Calculated properties

PBE+D3(BJ) predicts that hafnium diselenide (HfSe2) (P2_1/c, no. 14) has a cell length a of 6.237 angstrom, a unit-cell parameter b of 6.702 angstrom, a c lattice constant of 6.470 angstrom, a mass per unit volume of 8.338 g cm⁻³, a nearest-neighbor distance averaged over all atoms of 2.666 angstrom and a lattice angle β of the conventional cell of 97.72 °. When HfSe2 (P-3m1) is measured, the density is 7.46 g/cm³.